Crystal & Space group & System & Method & c$_{33}$ [GPa] & c$_{44}$ [GPa] & Poisson's ratio (Voigt–Reuss–Hill average) & Polycrystalline longitudinal sound velocity [km/s] & Transverse sound velocity v$_{t}$ of the polycrystalline aggregate [km/s] & Debye temperature from elastic wave velocities [K] \\
\hline
Co1 H5 Sr2 & I4mm & constrained to the Sr$_{2}$IrH$_{5}$ lattice & GGA-PBEsol & 78.41 & 20.39 & 0.189 & 4.269 & 2.645 & 364.5 \\
Ag1 Ba2 O4 Sc1 & P4/mmm & - & HSE & 185.3 & 15.82 & 0.322 & 4.906 & 2.513 & 320.3 \\
Cs1 Mg1 P1 & P4/nmm & - & r²SCAN & 21.58 & 14.96 & 0.177 & 3.628 & 2.272 & 241.7 \\
silver aluminium diselenide (AgAlSe$_{2}$) & P4$_{2}$/m & - & r²SCAN & 48.27 & 2.58 & 0.282 & 2.100 & 1.157 & 123.7 \\